HSE06 hybrid DFT gives SrCrPa2O8 (Cmmm) a computed energy gap of 2.32 eV.

r2SCAN meta-GGA gives Ba2Cu(BO3)2 (C2/m) a rigidity modulus of 28.5 GPa, a Young's modulus of elasticity of 75.6 GPa, a Poisson ratio of 0.33, a ρ_calc of 5.04 g/cm³, a B of 57.0 GPa and a universal elastic anisotropy index of 3.4.

r2SCAN+rVV10 gives Rb4La3CeS8 (R-3m) a mean atomic volume of 30.2 A^3/atom.

r2SCAN+rVV10 gives K4Pa3PuTe8 (R-3m) a number of electrons in occupied 3p states per K atom of 6.0, a K 3p-band center vs. E_F (occupied states) of -15.17 eV, a number of electrons in occupied 6d states per Pa atom of 2.5, a number of electrons in occupied 5f states per Pa atom of 1.9, a Pa 5f-band center vs. E_F (occupied states) of -0.75 eV and a number of electrons in occupied 6d states per Pu atom of 1.9.

r2SCAN+U gives Sr4ScV3O12 (I4/mmm) an electron density-of-states effective mass of 0.82 m_e, a conduction-band effective DOS at 300 K of 1.8e+19 cm^-3, an energy separation to the next conduction band of the same spin of 0.58 eV, a separation between E_c↑ and E_c↓ of 0.40 eV, an effective mass of a hole (m*_h) of 3.3 m_e and a hole DOS mass m_dh of 3.7 m_e.

r2SCAN meta-GGA gives Ba3Ga2Al4 (C2/m) a rigidity modulus of 24.8 GPa, a Young's modulus of elasticity of 61.2 GPa, a Poisson ratio of 0.23, a ρ_calc of 4.19 g/cm³, a B of 38.1 GPa and a universal elastic anisotropy index of 0.40.

r2SCAN meta-GGA gives Sr2PbPuO6 (P21/c) a hole eff. mass (b direction) of 6.5 m_e and a hole effective mass m_h* at 20° from the (100) normal of 12 m_e.

HSE06 hybrid DFT predicts that SnMoF6 (P-1) has a computed energy gap of 2.19 eV.

r2SCAN+U+rVV10 gives Fr3Mn2Cl8 (C2/m) a minimum Mn–Cl interatomic distance of 2.29 Å and a minimum Fr–Cl interatomic distance of 3.48 Å.

r2SCAN meta-GGA gives BaSr (Cmmm) a K_0 of 10 GPa.

r2SCAN meta-GGA gives Ti6RhCu (I4/mmm) a stiffness coefficient c11 of 210 GPa, a stiffness coefficient c12 of 99.4 GPa, a stiffness coefficient c13 of 118 GPa, a stiffness coefficient c33 of 160 GPa, a stiffness coefficient c44 of 88.2 GPa and a stiffness coefficient c66 of 68.9 GPa.

r2SCAN+rVV10 gives Tl5Br2F3 (C2/m) a hole eff. mass (b direction) of 0.65 m_e, a hole mass 19° off the ab-plane normal of 0.80 m_e and a valence-band hole effective mass at an angle of 19° to a of 4.8 m_e.